Simulation summary

crystal, symmetry, method, result
Ti5Co7, P-3m1, SevenNet-l3i5 (machine-learned potential), ΔH_f -0.37 eV/atom
Pb3Cd2Se5, R-3m, r²SCAN, hole effective mass (harmonic mean over directions) 0.292 m_0